Formula, Space group, Method, Energy of mixing from RbBr and KBr in the R3m structure [meV/atom]
triclinic RbK2Br3, No. 1, r2SCAN+D4, 4.756